First-principles data

Task: estimate the RPBE on rescaled PBEsol geometries result for a (2-1-10)-oriented hexagonal Co surface (P6_3/mmc) (unreconstructed stepped surface, (10-10) terraces with closely spaced top two planes, edge termination second lowest in PBEsol energy, with 5-fold coordinated Co as its least coordinated atom) (remark: not checked against measurements).
Answer: work function 3.87 eV
Measurements on Co (phase not stated) find a work function of 5 eV (typical literature value).